[Boltzmann equation in the hybrid HSE06] CsPt4O8 [C2/m] (remark: without scattering by spins): κL anisotropy (max/min) at room temperature from the HSE06 phonon BTE = 58.92, LTC in the most thermally resistive direction at room temperature from the phonon Boltzmann equation at the HSE06 level = 0.72 W/mK, Tr(κph)/3 at room temperature at the HSE06 level = 23.7 W/mK
[Boltzmann equation in the hybrid HSE06] Gd3InO6 [R-3] (remark: without scattering by spins): κL anisotropy (max/min) at room temperature from the HSE06 phonon BTE = 1.12, LTC in the most thermally resistive direction at room temperature from the phonon Boltzmann equation at the HSE06 level = 9.40 W/mK, Tr(κph)/3 at room temperature at the HSE06 level = 10.19 W/mK
[Boltzmann equation in the hybrid HSE06] NiV2O6 [P-1] (remark: without scattering by spins): κL anisotropy (max/min) at room temperature from the HSE06 phonon BTE = 1.70, LTC in the most thermally resistive direction at room temperature from the phonon Boltzmann equation at the HSE06 level = 3.25 W/mK, Tr(κph)/3 at room temperature at the HSE06 level = 4.45 W/mK
[Boltzmann equation in the hybrid HSE06] BaRu2O6 [P-31m] (remark: without scattering by spins): κL anisotropy (max/min) at room temperature from the HSE06 phonon BTE = 2.53, LTC in the most thermally resistive direction at room temperature from the phonon Boltzmann equation at the HSE06 level = 3.44 W/mK, Tr(κph)/3 at room temperature at the HSE06 level = 6.95 W/mK